First-principles data

* Rb2NbBr5Cl in I4mm: r2SCAN+rVV10 net magnetic moment 0.00 μB/atom
* K1 Pa1 Pu1 S4 in Imma, No. 74: r2SCAN+rVV10 net magnetic moment 0.86 μB/atom
* Co1 Cr1 N2 in R3m, No. 160: DFT-r2SCAN net magnetic moment 0.04 μB/atom
* Pd2 Sc6 Si1 in P-62m, No. 189: DFT-r2SCAN net magnetic moment 0.00 μB/atom
* Ti8In in I4/mmm: DFT-r2SCAN net magnetic moment 0.00 μB/atom
* Sc4C2P in Cmcm: DFT-r2SCAN net magnetic moment 0.00 μB/atom
* Au1 In1 Sr4 in Pnma, No. 62: DFT-r2SCAN net magnetic moment 0.10 μB/atom
* Eu1 Li3 Mn1 N3 in R-3, No. 148: DFT-r2SCAN net magnetic moment 0.88 μB/atom
* Co1 Zr3 in I-42m, No. 121: DFT-r2SCAN net magnetic moment 0.00 μB/atom
* Ag3 Br2 F6 Pu1 in C2/m, No. 12: r2SCAN+U net magnetic moment 0.25 μB/atom
* Hf1 Mn1 Ti1 in Amm2, No. 38: DFT-r2SCAN net magnetic moment 0.08 μB/atom
* CeCuAl3 in I4mm: DFT-r2SCAN net magnetic moment 0.00 μB/atom
* KFeAuI5 in C2/c: r2SCAN+U+rVV10 net magnetic moment 0.00 μB/atom
* As1 Te3 V3 in P63/m, No. 176: DFT-r2SCAN net magnetic moment 0.00 μB/atom
* Ag1 Br2 Cl6 in C2/c, No. 15: r2SCAN+rVV10 net magnetic moment 0.00 μB/atom
* Mn1 Se4 Tl2 U1 in P2/m, No. 10: r2SCAN+rVV10 net magnetic moment 0.00 μB/atom